DFT results

Compound	Symmetry	Method	Permittivity at 633 nm (ε1)	Permittivity at 633 nm (ε2)
CaPd3In5	Cmcm	r2SCAN	-8.1	14
AlZnPt2Ca2	Ibam, no. 72	r2SCAN	-7.3	20
Rh2Te3	R-3c	r2SCAN	12	19
CsCl-type CdLu	-	r2SCAN	-2.1	17
Zn2Cu2La3Si4	Immm, no. 71	r2SCAN	9.7	19
Sn3Pd4Ca2	Cmce, no. 64	r2SCAN	-8.9	10
BiAu4Mg5	P4/mmm, no. 123	r2SCAN	-26	14
Pt4Pd2Nb	C2/m, no. 12	r2SCAN	-2.3	34
Mo4V3Ti2	P-3m1, no. 164	r2SCAN	-1.2	29
AlNi2Y2	C2/c, no. 15	r2SCAN	-5.2	18
Sc4PSe3	Cmmm	r2SCAN	-0.16	3.9
Al3Zr5Mg	P63/mcm, no. 193	r2SCAN	7.4	21
La2Mg6Si3	P-62m	r2SCAN	3.0	33
Bi2Ba7SbO2	I4/mmm, no. 139	r²SCAN+rVV10	9.6	4.5
Nb3ScMg2N6	C2/m, no. 12	r2SCAN	-0.95	2.9
Ni2CaGe	Pmmn, no. 59	r2SCAN	-1.4	15